Simulation summary

| crystal | case | functional | remark | ¹⁷O quadrupole coupling constant (C_Q) [MHz] | electric field gradient asymmetry parameter |
|---|---|---|---|---|---|
| a-InGaZnO4 at a low density of 4.75 g/cm³ | O atom (bonded to 2 In and 2 Zn; 3.35 Å from the defect) at interstitial H (charge -1; as a hydroxyl; nearest metals In at 2.5 Å, Zn at 2.5 Å, In at 2.8 Å, Ga at 2.9 Å and In at 3.0 Å) | r2SCAN meta-GGA | such values missed their lab check; a learned potential made the glass; metals trap two of the electrons, and in HSE06 such forms are almost never as stable as charge +1 | -1.83 | 0.34 |